Calculated properties

According to DFT-r2SCAN, the (010) facet of monoclinic aluminum niobate (AlNbO4) (P2/c) (terminated by 2 O, with Al beneath) has a specific surface energy of 1.12 J/m2.
At the DFT-r2SCAN level, the (100) facet of orthorhombic YCoGa (Pnma) (Y-terminated, with Co beneath) shows a specific surface energy of 1.62 J/m2.
At the DFT-r2SCAN level, the (101) facet of monoclinic Ba2Sc2(B2O5)(BO3)2 (C2/c) (terminated by a half layer of ScO2, with BO beneath) shows a specific surface energy of 1.18 J/m2.
According to DFT-r2SCAN, the (110) facet of orthorhombic NbPt2 (Immm) (NbPt2-terminated, with NbPt2 beneath) has a specific surface energy of 1.98 J/m2.
According to r2SCAN+rVV10, the (001) facet of monoclinic Ba2SnTe2S2 (P21/m) (Ba-terminated, with Te beneath) has a specific surface energy of 0.45 J/m2.
At the r2SCAN+rVV10 level, the (010) facet of orthorhombic CoC4N2H4Cl2 (Cmmm) (terminated by 2 H, with Cl beneath) shows a specific surface energy of 0.16 J/m2.
At the r2SCAN+rVV10 level, the (210) facet of cubic In3AlAs4 (P-43m) (terminated by a half layer of In, with As beneath) shows a specific surface energy of 1.01 J/m2.
At the r2SCAN+U level, the (010) facet of monoclinic Sr2FeTaO6 (P21/c) (terminated by 2 O, with Sr2FeTaO2 beneath) shows a specific surface energy of 1.41 J/m2.
According to DFT-r2SCAN, the (001) facet of monoclinic MgTi2O2(PO4)2 (P21/c) (Ti-terminated, with 2 O beneath) has a specific surface energy of 1.28 J/m2.
According to DFT-r2SCAN, the (20-1) surface of La4CuO7 (C2/m) (ending in O over La) has a specific surface energy of 0.74 J/m2.
At the DFT-r2SCAN level, the (001) facet of orthorhombic LaCuGe2 (Cmcm) (LaCuGe2-terminated, with LaCuGe2 beneath) shows a specific surface energy of 0.98 J/m2.
At the r2SCAN+rVV10 level, the (20-1) surface of Sb2S3 (C2/m) (ending in Sb over Sb and S) shows a specific surface energy of 0.17 J/m2.
According to DFT-r2SCAN, the (001) facet of wolframite-type scandium tantalate (P2/c) (O-terminated, with O and ScTa beneath) has a specific surface energy of 1.57 J/m2.
According to r2SCAN+rVV10, the (100) facet of orthorhombic Ba2ZnS3 (Pnma) (Ba-terminated, with S (out of ZnS), a half layer of Ba, S, Zn (out of ZnS) and S beneath) has a specific surface energy of 0.82 J/m2.
According to DFT-r2SCAN, the (011) surface of AgTaS3 (Cmcm) (ending in half a plane of S over S) has a specific surface energy of 0.30 J/m2.
At the DFT-r2SCAN level, the (100) facet of tetragonal Nb4O5 (P42/nmc) (NbO2-terminated, with Nb2O beneath) shows a specific surface energy of 2.21 J/m2.
At the DFT-r2SCAN level, the (11-20) facet of rhombohedral Mg3WO6 (R-3) (terminated by a half layer of Mg, with O beneath) shows a specific surface energy of 1.24 J/m2.
At the DFT-r2SCAN level, the (10-11) facet of rhombohedral ZrFe6Ge4 (R-3m) (terminated by a half layer of Zr, with Fe beneath) shows a specific surface energy of 1.61 J/m2.
At the DFT-r2SCAN level, the (111) facet of orthorhombic BaSrAuGe2Si (Fmmm) (AuGe-terminated, with BaSr beneath) shows a specific surface energy of 0.64 J/m2.
At the r2SCAN+rVV10 level, the (100) surface of Hg2CdTe2Se (Cmc21) (ending in HgTe over CdSe) shows a specific surface energy of 0.23 J/m2.
At the DFT-r2SCAN level, the (20-1) facet of monoclinic CoCr2Se4 (C2/m) (Se-terminated, with Cr beneath) shows a specific surface energy of 0.43 J/m2.
At the DFT-r2SCAN level, the (100) surface of Rh2ZnGe (Fm-3m) (ending in half a plane of ZnGe over 2 Rh) shows a specific surface energy of 1.55 J/m2.
According to DFT-r2SCAN, the (103) facet of tetragonal NiPt2 (I4/mmm) (NiPt2-terminated, with NiPt2 beneath) has a specific surface energy of 1.76 J/m2.
According to DFT-r2SCAN, the (011) facet of orthorhombic strontium selenite (SrSeO3) (Pnma) (O-terminated, with Sr beneath) has a specific surface energy of 0.35 J/m2.